Computed values

| compound | space group | theory | result |
|---|---|---|---|
| pyrite-type copper diselenide | - | r2SCAN+rVV10 | density ρ 6.49 g/cm^3; formation energy ΔEcp relative to the most competing phases -19 meV atom⁻¹; crystal binding energy relative to isolated atoms 3.32 eV atom⁻¹; electronic DOS g(EF) 0.57 per eV per atom |
| Nb5Te4 | I4/m | DFT-PBEsol | density ρ 8.45 g/cm^3; formation energy ΔEcp relative to the most competing phases -5 meV atom⁻¹; electronic DOS g(EF) 0.59 per eV per atom |
| AgMgGaTe3 | Cm, #8 | DFT (r2SCAN) | density ρ 5.09 g/cm^3; formation energy ΔEcp relative to the most competing phases 29 meV atom⁻¹; crystal binding energy relative to isolated atoms 2.92 eV atom⁻¹ |
| HfMoTc | Cmcm, #63 | DFT (r2SCAN) | density ρ 12.34 g/cm^3; formation energy ΔEcp relative to the most competing phases 4 meV atom⁻¹; crystal binding energy relative to isolated atoms 6.45 eV atom⁻¹; electronic DOS g(EF) 0.42 per eV per atom |
| Sm2MgSe4 | Fd-3m, #227 | DFT (r2SCAN) | density ρ 5.17 g/cm^3; formation energy ΔEcp relative to the most competing phases 37 meV atom⁻¹ |
| SrAu5Hg | I-4m2, #119 | DFT (r2SCAN) | density ρ 14.47 g/cm^3; crystal binding energy relative to isolated atoms 3.14 eV atom⁻¹; electronic DOS g(EF) 0.34 per eV per atom |
| ordered Mg0.9375Cd0.0625B9N | R3m, #160 | DFT (r2SCAN) | density ρ 2.70 g/cm^3; formation energy ΔEcp relative to the most competing phases 1 meV atom⁻¹; crystal binding energy relative to isolated atoms 6.07 eV atom⁻¹ |
| Cu4P3Se4 | P-1, #2 | DFT (r2SCAN) | density ρ 4.98 g/cm^3; formation energy ΔEcp relative to the most competing phases 7 meV atom⁻¹; crystal binding energy relative to isolated atoms 3.45 eV atom⁻¹ |